Simulation summary

According to ωB97M-V//r2SCAN+rVV10, the reaction O-[C3H9Si]* + Mo(NMe2)4 → O-Mo(NMe2)3* + [C3H9Si]NMe2 (Mo(NMe2)4 = tetrakis(dimethylamido)molybdenum) at a full inhibitor layer of (dimethylamino)trimethylsilane (bound by SiMe3(NMe2) + H* → SiC3H9* + C2H7N; 2.8 per nm²) on non-crystalline SiO$_2$ with 4.1 surface OH groups per square nanometer (1.45 nm² cell) (remark: not checked against measurements; one patch of a glass that a learned potential made; the slab has a lower form) has an apparent activation energy relative to the separated reactants of 1.89 eV, an activation energy E$_a$ referenced to the adsorbed state of 2.52 eV and a net reaction energy with reactants and products at infinite separation of 0.02 eV.